Computed values

According to PBEsol + Boltzmann transport with a constant relaxation time, the tantalum rhodium telluride TaRhTe4 (space group Pmn2_1, No. 31) (structure optimized with r2SCAN, axes chosen so that c > b > a) (remark: the same calculation in r2SCAN missed its lab check on Hall coefficients for a constant mean free path; without dispersion, so weakly bound layers or chains may lie too far apart; so anisotropic that a polycrystal's value can lie far from the mean) has an ordinary low-field Hall coefficient RH for B ∥ a at 295 K (negative for electrons) of 152 ×10⁻¹⁰ m³/C, an ordinary Hall coefficient R0 at 295 K in a weak field parallel to b (negative for electron-like carriers) of 121 ×10⁻¹⁰ m³/C, an ordinary Hall coefficient R0 in the low-field limit (T = 295 K, H ∥ c, negative for electrons) of -44.0 ×10⁻¹⁰ m³/C and an orientation-averaged normal Hall coefficient at 295 K (low field, negative for n-type conduction) of 76.2 ×10⁻¹⁰ m³/C.

At the PBEsol + Boltzmann transport with electron-phonon scattering level, half-Heusler MgCuBi (space group F-43m) (remark: the same calculation in r2SCAN missed its lab check on Hall coefficients for a constant mean free path) shows an ordinary low-field Hall coefficient RH at 295 K (negative for electrons) of 0.892 ×10⁻¹⁰ m³/C and a phonon-limited Hall mobility μH at 295 K of 6.2 cm2/V·s.